Crystal; System; Functional; Remark; ⁷¹Ga nuclear quadrupole coupling constant C_Q (mean absolute value, 8 sites with Ga in that position) [MHz]; min abs(C_Q) of ⁷¹Ga for 8 sites with Ga as that atom [MHz]; Largest magnitude of the ⁷¹Ga quadrupole coupling constant C_Q over 8 sites where the metal is Ga [MHz]; 1σ spread in the absolute ⁷¹Ga quadrupole coupling constant C_Q across 8 sites where the atom is Ga [MHz]
amorphous InGaZnO4 (cooled at 270 K/ps); "metal with a share of the trapped electrons at interstitial H (charge -1; with two electrons trapped on metals)"; HSE06 on r²SCAN geometries; "such values missed their lab check; a learned potential made the glass; some sites include a lasting rearrangement of the glass; most sites are probably less stable than at charge +1"; 19.6; 9.0; 37.9; 10.7